DFT results

## tetragonal RhCu [P4mm]
r2SCAN+SOC results
density of states within about 0.2 eV of the Fermi energy: 1.138 states/eV per atom

## tetragonal W2Cu3Zn [P4/mmm]
MS2 results
density of states within about 0.2 eV of the Fermi energy: 0.473 states/eV per atom

## cubic Hf4N [Pm-3m]
M06-SX results
density of states within about 0.2 eV of the Fermi energy: 0.563 states/eV per atom

## CaMgPd2Si2 [P-3m1], on the lattice of CaMgPd2Ga2
MS2 results
density of states within about 0.2 eV of the Fermi energy: 0.399 states/eV per atom

## tetragonal Y2SbO2 [I4/mmm]
r2SCAN results
density of states within about 0.2 eV of the Fermi energy: 0.128 states/eV per atom
Hill-averaged shear modulus GH: 37.42 GPa
E_VRH: 97.08 GPa
stiffness matrix element C11: 154.8 GPa
stiffness matrix element C12: 68.71 GPa
stiffness matrix element C13: 37.94 GPa

## cubic ScAgZnAl [F-43m], constrained to the ScCuZnAl lattice
HSE06 results
density of states within about 0.2 eV of the Fermi energy: 0.237 states/eV per atom
average Fermi velocity: 9.839 10⁵ m/s

## orthorhombic Ru2CuAl3 [Cmmm]
mBEEF results
density of states within about 0.2 eV of the Fermi energy: 0.299 states/eV per atom

## trigonal HfZrSe3Te [P3m1], +1% biaxial strain parallel to (0001)
rVV10 results
density of states within about 0.2 eV of the Fermi energy: 0.184 states/eV per atom
E_strain: 1.631 meV/atom
average in-plane stress (tensile positive): 1.033 GPa

## hexagonal Ti4GaSiN2 [P-6m2]
MS2 results
density of states within about 0.2 eV of the Fermi energy: 0.456 states/eV per atom

## orthorhombic Mo2N [Pnnm]
r2SCAN+SOC results
density of states within about 0.2 eV of the Fermi energy: 0.607 states/eV per atom

## BaMgAu2Sn [I-4m2]
PBEsol results
density of states within about 0.2 eV of the Fermi energy: 0.534 states/eV per atom
Hill-averaged shear modulus GH: 19.81 GPa
E_VRH: 53.85 GPa
stiffness matrix element C11: 92.94 GPa
stiffness matrix element C12: 41.03 GPa
stiffness matrix element C13: 56.24 GPa

## orthorhombic Y2ZnAl [Amm2]
PBEsol results
density of states within about 0.2 eV of the Fermi energy: 1.064 states/eV per atom
average Fermi velocity: 2.387 10⁵ m/s
Hill-averaged shear modulus GH: 36.42 GPa
E_VRH: 91.52 GPa
direction-averaged Drude plasma frequency: 2.963 eV
ρ × λ (directional average): 18.06 10⁻¹⁶ Ω m²

## CoV [Pm-3m]
HSEsol results
density of states within about 0.2 eV of the Fermi energy: 0.271 states/eV per atom
spin polarization near EF: 58.64 %
largest on-site spin moment: 1.810 Bohr magnetons

## rhombohedral NiCoO2 [R-3m]
LDA results
density of states within about 0.2 eV of the Fermi energy: 0.596 states/eV per atom
average Fermi velocity: 2.016 10⁵ m/s

## tetragonal MgLa2Y [I-4m2]
r2SCAN+SOC results
remark: doubtful: the average over energy may be far from the value at the Fermi level itself, and can even change the other way
density of states within about 0.2 eV of the Fermi energy: 1.394 states/eV per atom

## SrPtTe [I41md]
PBEsol results
density of states within about 0.2 eV of the Fermi energy: 0.260 states/eV per atom
Hill-averaged shear modulus GH: 22.14 GPa
E_VRH: 60.29 GPa
stiffness matrix element C11: 102.8 GPa
stiffness matrix element C12: 40.46 GPa
stiffness matrix element C13: 59.27 GPa